We ran DFT-PBEsol on SrCu2As2 (I4/mmm) and found that its average volume per atom is 18.4 Å³/atom.